Calculated properties

When Be1 Ge1 Na2 P2 (P3m1) is calculated with SevenNet-l3i5 (machine-learned potential), the shear modulus (Hill average) is 19.39 GPa, the Young's modulus (Hill average) is 50.59 GPa, the elastic constant C11 is 122.1 GPa, the elastic constant C12 is 44.36 GPa, the elastic constant C13 is 13.37 GPa and the elastic constant C33 is 50.92 GPa.
We ran PET-OMat-S (machine-learned potential) on MgTiIrAl (F-43m) and found that its shear modulus (Hill average) is 68.07 GPa, its Young's modulus (Hill average) is 177.1 GPa, its elastic constant C11 is 195.9 GPa, its elastic constant C12 is 124.8 GPa, its elastic constant C44 is 105.0 GPa and its Poisson's ratio (Hill average) is 0.301.
We ran MACE-MPA-0 (machine-learned potential) on Au2 C1 Zr2 (R-3m) and found that its shear modulus (Hill average) is 48.31 GPa, its Young's modulus (Hill average) is 128.4 GPa, its elastic constant C11 is 184.2 GPa, its elastic constant C12 is 78.08 GPa, its elastic constant C13 is 97.59 GPa and its elastic constant C33 is 216.6 GPa.
When O6 Sb1 Sc1 Zn2 (R3) is calculated with MACE-MPA-0 (machine-learned potential), the shear modulus (Hill average) is 72.25 GPa, the Young's modulus (Hill average) is 188.2 GPa, the elastic constant C11 is 276.0 GPa, the elastic constant C12 is 123.5 GPa, the elastic constant C13 is 101.5 GPa and the elastic constant C33 is 233.0 GPa.
We ran PET-OMAD-S (machine-learned potential) on Al2 As1 Ga3 P4 (R3m) and found that its shear modulus (Hill average) is 42.58 GPa, its Young's modulus (Hill average) is 107.8 GPa, its elastic constant C11 is 141.8 GPa, its elastic constant C12 is 48.42 GPa, its elastic constant C13 is 39.47 GPa and its elastic constant C33 is 151.8 GPa.
When In1 Se1 (P63mc) is calculated with rVV10, the shear modulus (Hill average) is 13.32 GPa, the Young's modulus (Hill average) is 34.51 GPa, the elastic constant C11 is 58.74 GPa, the elastic constant C12 is 20.72 GPa, the elastic constant C13 is 15.23 GPa and the elastic constant C33 is 39.42 GPa.
We ran MACE-MPA-0 (machine-learned potential) on Ag1 Cr1 Ta2 (P4/mmm) (remark: doubtful: it relaxed to a cell whose proportions differ from the given one's by over 8%) and found that its shear modulus (Hill average) is 48.87 GPa, its Young's modulus (Hill average) is 129.4 GPa, its elastic constant C11 is 222.6 GPa, its elastic constant C12 is 55.50 GPa, its elastic constant C13 is 100.4 GPa and its elastic constant C33 is 151.1 GPa.
When Hg1 Ni1 Sn2 U2 (P-6m2) is calculated with PET-OMat-S (machine-learned potential), the shear modulus (Hill average) is 30.29 GPa, the Young's modulus (Hill average) is 80.74 GPa, the elastic constant C11 is 122.4 GPa, the elastic constant C12 is 92.37 GPa, the elastic constant C13 is 52.95 GPa and the elastic constant C33 is 101.0 GPa.
When Mn1 Ni3 Sc2 (Cmmm) is calculated with PET-OMat-S (machine-learned potential), the shear modulus (Hill average) is 36.33 GPa, the Young's modulus (Hill average) is 98.64 GPa, the Poisson's ratio (Hill average) is 0.358, the longitudinal speed of sound in a polycrystal is 5.180 km/s, the transverse speed of sound in a polycrystal is 2.439 km/s and the elastic Debye temperature is 334.8 K.
We ran PET-OMat-S (machine-learned potential) on Co4 Pt1 Ti3 (R-3m) and found that its shear modulus (Hill average) is 55.80 GPa, its Young's modulus (Hill average) is 152.0 GPa, its elastic constant C11 is 288.4 GPa, its elastic constant C12 is 155.9 GPa, its elastic constant C13 is 120.8 GPa and its elastic constant C33 is 282.6 GPa.
When S1 Se1 Te2 Ti2 (R3m) is calculated with rVV10, the shear modulus (Hill average) is 19.38 GPa, the Young's modulus (Hill average) is 49.52 GPa, the elastic constant C11 is 99.77 GPa, the elastic constant C12 is 35.16 GPa and the elastic constant C13 is 12.93 GPa.
When Cu6 Pb1 Se8 W1 (F-43m) is calculated with PET-OMAD-S (machine-learned potential), the shear modulus (Hill average) is 17.39 GPa, the Young's modulus (Hill average) is 46.79 GPa, the elastic constant C11 is 65.44 GPa, the elastic constant C12 is 43.05 GPa, the elastic constant C44 is 23.36 GPa and the Poisson's ratio (Hill average) is 0.346.